| compound | symmetry | theory | result |
|---|---|---|---|
| TiSnSe2 | P63/mmc | DFT-r2SCAN | Ti–Se nearest-neighbor distance 2.57 angstrom; Sn–Se nearest-neighbor distance 2.93 angstrom |
| BBa2FN2 | #62 | DFT-r2SCAN | bulk/shear modulus ratio 3.88; longitudinal speed of sound 4.19 km/s; transverse elastic wave velocity vt 1.83 km/s; average speed of sound 2.07 km/s; T_Debye 229 K; κ_min 0.60 W m-1 K-1 |
| Ga4Pt5Y2 | #69 | DFT-r2SCAN | rigidity modulus 53.1 GPa; modulus of elasticity in tension 142 GPa; Poisson ratio (ν) 0.33; mass density 11.7 g/cm³; K 141 GPa; AU 0.33 |
| GeHf2Sb | #194 | DFT-r2SCAN | N_5d(EF) of Hf in states/(eV·Hf atom) 0.87; N_4s(EF) of Ge in states/(eV·Ge atom) 0.005; N_4p(EF) of Ge in states/(eV·Ge atom) 0.11; N_5s(EF) of Sb in states/(eV·Sb atom) 0.007; N_5p(EF) of Sb in states/(eV·Sb atom) 0.15 |
| O12Sb4Zr | #139 | DFT-r2SCAN | effective hole mass parallel to the ab plane 5.7 m0; hole effective mass along c 4.4 m0 |
| CuMgTe3Y | #11 | r2SCAN+rVV10 shifted to the HSE06 gap | calculated absorption onset energy minus bandgap 0.13 eV; threshold energy for direct absorption of 10 per micrometer 2.44 eV; α at 589 nm (direct transitions only) 8.5 per μm; limiting efficiency of a 0.5-micrometre-thick solar cell based on the direct absorption spectrum 26.3 % |
| FeMgO4Sn | #74 | r2SCAN+U shifted to the HSE06 gap | refractive index n (λ → ∞) 1.91; ε∞ 3.63; n(589 nm) 1.96; birefringence Δn at long wavelengths 0.023; birefringence at a wavelength of 589 nm 0.028; threshold energy for direct absorption of 1 per micrometer 3.02 eV |
| FrCoTiOF5 | Imma | DFT-HSE06 | calculated minimum vertical gap between the valence and conduction bands 3.63 eV; calculated SOC-corrected band gap 3.62 eV |
| IrSiY2 | #11 | DFT-r2SCAN | electronic density of states at the Fermi level N(EF) 0.61 per eV per atom |
| Ba2Au3InBi4 | P-4m2 | r2SCAN+rVV10 | bulk modulus 56 GPa |
| HfZrTiZn | P4mm | DFT-r2SCAN | Hf 5d orbital occupancy per atom 3.1; occupied Hf 5d band centre relative to EF -1.52 eV; Zr 4d orbital occupancy per atom 3.3; occupied Zr 4d band centre relative to EF -1.49 eV; Ti 3d orbital occupancy per atom 3.0; occupied Ti 3d band centre relative to EF -1.35 eV |
| CaGe2 (calcium digermanide) | #164 | DFT-r2SCAN | average QTAIM atomic volume of Ca 14.8 Å3; average QTAIM atomic volume of Ge 28.1 Å3 |